DFT results

Cu(111) coating on calcite-type CaCO3(10−14) by r2SCAN+rVV10 => interface distance d_int 2.19 Å
Ir(001) on NiSi2(110) (fluorite structure) by r2SCAN+rVV10 => interface distance d_int 1.93 Å
Sr(001) coating on fluorite-type CaF2(110) by r2SCAN+rVV10 => interface distance d_int 2.13 Å
Pd(111) coating on C(0001) (graphite type) by r2SCAN+rVV10 => interface distance d_int 3.10 Å
Cu3Au(111) on GaN(10−10) (wurtzite structure) by r2SCAN+rVV10 => interface distance d_int 2.11 Å
Cu3Au(111) on Li2CO3(001) (zabuyelite structure) by r2SCAN+rVV10 => interface distance d_int 2.55 Å
Cu3Au(111) coating on Al2O3(11−20) (corundum type) by r2SCAN+rVV10 => interface distance d_int 1.96 Å
Pt(111) coating on lithium niobate-type LiTaO3(10−10) by r2SCAN+rVV10 => interface distance d_int 1.98 Å
Rh(111) coating on A-type sesquioxide-type La2O3(0001) by r2SCAN+rVV10 => interface distance d_int 2.19 Å
Pt(001) coating on ZrO2(111) (baddeleyite type) by r2SCAN+rVV10 => interface distance d_int 1.53 Å
Mo(110) on BN(110) (zinc blende structure) by r2SCAN+rVV10 => interface distance d_int 1.96 Å
Y(0001) coating on TaN-terminated TaN(11−21) (ε-TaN type) by r2SCAN+rVV10 => interface distance d_int 1.99 Å
Ti(0001) coating on rutile-type IrO2(110) by r2SCAN+rVV10 => interface distance d_int 0.83 Å
W(110) coating on spinel-type ZnAl2O4(001) by r2SCAN+rVV10 => interface distance d_int 2.28 Å
Pt(111) on Sn-ended CaSnO3(010) (orthorhombic perovskite structure) by r2SCAN+rVV10 => interface distance d_int 2.01 Å
TiAl(101) on RuO2(100) (rutile structure) by r2SCAN+rVV10 (remark: the interface didn't stay intact) => interface distance d_int -0.21 Å
Pt(111) coating on Ti-terminated 211 MAX-type Ti2AlN(0001) by r2SCAN+rVV10 => interface distance d_int 2.18 Å
Pt(111) coating on BN(110) (zinc blende type) by r2SCAN+rVV10 => interface distance d_int 1.97 Å
Pt(111) coating on orthorhombic perovskite-type SrHfO3(001) by r2SCAN+rVV10 => interface distance d_int 1.99 Å
Ni(111) coating on HfO2(100) (polar orthorhombic hafnia type) by r2SCAN+rVV10 => interface distance d_int 1.64 Å
Ni(111) coating on wurtzite-type ZnO(11−20) by r2SCAN+rVV10 => interface distance d_int 1.89 Å
Mo(110) coating on V-terminated 211 MAX-type V2AlC(0001) by r2SCAN+rVV10 => interface distance d_int 2.27 Å
Ni(111) coating on TiSi2(111) (C49 type) by r2SCAN+rVV10 => interface distance d_int 0.99 Å
Cd(0001) coating on scheelite-type CaWO4(001) by r2SCAN+rVV10 => interface distance d_int 2.77 Å
Pt3Sn(111) coating on berlinite-type GaPO4(01−12) by r2SCAN+rVV10 => interface distance d_int 2.19 Å
Nb(110) coating on molybdenum disilicide-type MoSi2(101) by r2SCAN+rVV10 => interface distance d_int 1.94 Å
Hf(0001) coating on anti-CdI2-type Nb2C(01−11) by r2SCAN+rVV10 => interface distance d_int 2.28 Å
RuAl(110) coating on rock salt-type MgO(001) by r2SCAN+rVV10 => interface distance d_int 2.59 Å
Cu3Au(111) coating on rock salt-type MgO(110) by r2SCAN+rVV10 => interface distance d_int 2.19 Å
Ir(001) coating on Sn-terminated orthorhombic perovskite-type SrSnO3(010) by r2SCAN+rVV10 => interface distance d_int 1.61 Å
Nb(110) coating on ilmenite-type MgTiO3(0001) by r2SCAN+rVV10 => interface distance d_int 1.63 Å
Zr(0001) coating on Al-terminated 211 MAX-type Ti2AlC(0001) by r2SCAN+rVV10 => interface distance d_int 2.39 Å